Calculated properties

DFT-LDA run on Sr2CdAs2 [Cmc2_1] finished: calculated smallest direct gap = 0.425 eV
MGGAC run on Mg3Se2Te(0 1 0) [Cc], 19.4 Å film finished: calculated smallest direct gap = 3.699 eV
DFT-LDA run on MgPbS2 [R-3m], (11-20) surface, 3.9 Å film finished: calculated smallest direct gap = 2.726 eV
HSEsol run on Cs5CuBi2 [R-3m], (10-10) surface, 5.6 Å film (remark: doubtful: the gap is so narrow that the bands may be crossed or inverted) finished: calculated smallest direct gap = 0.089 eV
GW (G₀W₀@r2SCAN) run on CdBr2 [P63mc], sheet, 1 layer finished: calculated smallest direct gap = 6.045 eV [experiment: bulk CdBr2 (R-3m): band gap = 4.47 eV]
vdW-DF3-opt1 run on MgZn2Se3(1 0 0) [I-4m2], 4.0 Å film finished: calculated smallest direct gap = 2.439 eV
HISS run on InBiS2 [C2/m], (010) surface, 9.3 Å film finished: calculated smallest direct gap = 0.455 eV
HSEsol run on Cd2SeTe(1 1 0) [I-42d], 8.9 Å film finished: calculated smallest direct gap = 2.098 eV